DFT (r2SCAN) run on tetragonal Sr₄Ca₃Zn in P4/mmm (remark: metallic, and in good metals electrons carry most of the heat) finished: Pugh's ratio B/G = 1.91, speed of longitudinal sound waves = 3.31 km s⁻¹, transverse sound velocity = 1.84 km s⁻¹, average sound speed v_avg = 2.05 km s⁻¹, θ_Debye = 172 K, glass limit of κ_lat = 0.31 W m⁻¹ K⁻¹
DFT (r2SCAN) run on Cs2TiO(P2O7) in P212121 finished: average volume of cesium atoms by Bader partitioning = 36.9 Å3, average volume of titanium atoms by Bader partitioning = 8.2 Å3, average volume of phosphorus atoms by Bader partitioning = 2.9 Å3, average volume of oxygen atoms by Bader partitioning = 17.6 Å3
hybrid DFT (HSE06) run on ThAl4C4 in I4/m finished: calculated Eg (direct) = 0.83 eV, calculated E_gap with SO coupling = 0.36 eV, calculated minimum direct band gap with spin-orbit coupling = 0.83 eV
DFT (r2SCAN) run on monoclinic Sr₂Mg₂Pt in C2/c finished: formation energy = -0.43 eV atom⁻¹
DFT (r2SCAN) run on Zr2Co3Si in P63/mmc finished: worst-axis resistivity scaling figure of merit ρ0 × λ = 20.7 ×10⁻¹⁶ Ω m²
r²SCAN+U run on cubic Sr₂ZnFeO₆ in Fm3̄m finished: mean ε2 over 800–2500 nm (interband only, no Drude term) = 3.0
r²SCAN+rVV10 run on Y6MnTe2 in P-62m finished: electric field gradient Vzz at Mn = 2.60 ×10²¹ V/m², EFG asymmetry parameter η at the Mn site = 0.00, Mn quadrupolar coupling magnitude = 20.8 MHz, highest NQR transition frequency for Mn = 6.23 MHz, electric field gradient Vzz at Te = -4.18 ×10²¹ V/m², EFG asymmetry parameter η at the Te site = 0.00
r²SCAN+rVV10 run on C6H4BrCu2N5 in Cc finished: shear modulus = 18.2 GPa, elastic modulus = 46.6 GPa, Poisson's ratio (μ) = 0.28, D_calc = 2.91 g/cm^3, inverse volume compressibility = 22.3 GPa, universal anisotropic index = 7.1
DFT (r2SCAN) run on monoclinic Cr₂CoNi₃ in P2/c finished: formation energy = 0.10 eV atom⁻¹
DFT (r2SCAN) run on orthorhombic Sr₂VO₄Cl in Pbcm finished: average volume of strontium atoms by Bader partitioning = 17.3 Å3, average volume of vanadium atoms by Bader partitioning = 7.4 Å3, average volume of oxygen atoms by Bader partitioning = 16.4 Å3, average volume of chlorine atoms by Bader partitioning = 32.9 Å3
r²SCAN+rVV10 run on triclinic C₁₂H₈ClNO₂S₂ in P1̄ finished: electron effective mass m* = 8.40 m0
r²SCAN+rVV10 shifted to the HSE06 gap run on trigonal MgRuCl₆ in P3̄1m finished: ordinary index no at 589 nm (E ⊥ c) = 2.00, n (E ∥ c, λ = 589 nm) = 2.25
DFT (r2SCAN) run on monoclinic Sc₄Mo₂In₃C₃ in C2/c finished: volume = 16.6 Å3/atom
DFT (r2SCAN) run on CrIrO4 in Cmmm finished: TC = 270 K, mean-field estimate of the ordering temperature = 356 K, θCW = 356 K, bandwidth of spin-wave excitations = 248 meV
r²SCAN+rVV10 run on Rb3Li2PbCl9 in P-3m1 finished: Rb 4p orbital occupancy per atom = 6.0, centre of gravity of the occupied Rb 4p states with respect to the top of the valence band = -8.94 eV, Pb 6s orbital occupancy per atom = 1.3, centre of gravity of the occupied Pb 6s states with respect to the top of the valence band = -8.59 eV, Pb 6p orbital occupancy per atom = 1.7, Cl 3p orbital occupancy per atom = 5.6
DFT (r2SCAN) run on tetragonal SrMgPt₂In in I4̄m2 finished: average volume of strontium atoms by Bader partitioning = 18.8 Å3, average volume of magnesium atoms by Bader partitioning = 6.4 Å3, average volume of platinum atoms by Bader partitioning = 32.0 Å3, average volume of indium atoms by Bader partitioning = 22.1 Å3